Computed values

Compound & Space group & Functional & Remark & Result & lab value \\
\hline
GeO$_8$Ti$_3$ & Immm & GGA-PBE & - & mean electronic dielectric constant ε$_∞$ 7.047; direction-averaged n(0) 2.655 & - \\
Na4SeSO8 & F222 & GGA-PBE & - & mean electronic dielectric constant ε$_∞$ 2.349; direction-averaged n(0) 1.532 & - \\
Cu$_2$InO$_4$Sc & P$\bar{3}$m1 & GGA-PBE & doubtful & mean electronic dielectric constant ε$_∞$ 5.643 & - \\
rock-salt zinc monoxide & Fm$\bar{3}$m & LDA & - & mean electronic dielectric constant ε$_∞$ 5.396; direction-averaged n(0) 2.323; extraordinary minus ordinary refractive index 0.000 & ZnO (wurtzite, P63mc): electronic permittivity = 3.75; ZnO (zincite, P63mc): refractive index = 2.013 (at 589 nm), size of the birefringence = 0.016 (at 589 nm, natural crystal, 99.63% ZnO) \\
hafnium titanate (HfTiO$_4$) & I4$_1$md & GGA-PBE & - & mean electronic dielectric constant ε$_∞$ 6.118; direction-averaged n(0) 2.474; extraordinary minus ordinary refractive index 0.180 & HfTiO4 (orthorhombic, Pbcn): refractive index = 2.08 (film, at 550 nm, as deposited, XPS Hf:Ti 0.48:0.52) \\
MgZn3Te4 & P-43m & GGA-PBE & doubtful & mean electronic dielectric constant ε$_∞$ 8.059; direction-averaged n(0) 2.839 & - \\
NaCl-type strontium monoselenide & - & GGA-PBE & - & mean electronic dielectric constant ε$_∞$ 5.186; direction-averaged n(0) 2.277; extraordinary minus ordinary refractive index 0.000 & electronic permittivity = 4.24, refractive index = 2.19 (at 656 nm) \\
Mg2SnSiN4 & P21 & GGA-PBEsol & - & mean electronic dielectric constant ε$_∞$ 5.233; direction-averaged n(0) 2.288 & - \\
Na2TaNbO6 & R3 & GGA-PBE & - & mean electronic dielectric constant ε$_∞$ 5.194; direction-averaged n(0) 2.279; extraordinary minus ordinary refractive index -0.043 & - \\
Bi$_2$LiNaO$_6$ & R32 & GGA-PBEsol & doubtful & mean electronic dielectric constant ε$_∞$ 7.101; direction-averaged n(0) 2.665 & - \\
Li8Se3S & Pm-3m & GGA-PBEsol & - & mean electronic dielectric constant ε$_∞$ 4.317; direction-averaged n(0) 2.078; extraordinary minus ordinary refractive index 0.000 & - \\
AlInN$_2$ & Pmn2$_1$ & GGA-PBEsol & doubtful & mean electronic dielectric constant ε$_∞$ 6.253 & - \\
Cd$_3$Te$_4$Zn & P$\bar{4}$3m & GGA-PBEsol & doubtful & mean electronic dielectric constant ε$_∞$ 9.555; direction-averaged n(0) 3.091 & - \\
BaO$_6$SrTe$_2$ & Pm & GGA-PBEsol & - & mean electronic dielectric constant ε$_∞$ 4.362; direction-averaged n(0) 2.088 & - \\
GeN$_8$Si$_5$ & Pm & GGA-PBEsol & - & mean electronic dielectric constant ε$_∞$ 4.442; direction-averaged n(0) 2.108 & - \\
Cd$_2$Mg$_2$SeTe$_3$ & Cm & GGA-PBEsol & doubtful & mean electronic dielectric constant ε$_∞$ 6.726; direction-averaged n(0) 2.594 & - \\